formula, case, theory, remark, "log₁₀(k_TST/s⁻¹) per bond (80 °C, [etchant] = 1 M)"
aqueous cleavage of the Si-O bond of Si(SiH3)3-OH (a cluster model of silicon) by F⁻, "3 further explicit waters, etchant at 1 mol/L, associative path", LC-ωPBE-D3(BJ)/SMD//B3LYP-D4, this method missed its lab check; the change with temperature is unreliable, -1.7
Ge–Si bond cleavage in Ge(SiH3)3-SiH3 (a cluster model of SiGe) by F⁻ in aqueous solution, "3 further explicit waters, etchant at 1 mol/L, direct path with no adduct", r2SCAN-D4/SMD//B3LYP-D4, this method missed its lab check; the change with temperature is unreliable; ωB97M-V's barriers for Ge and SiGe are far above those from measured etch rates, -16.0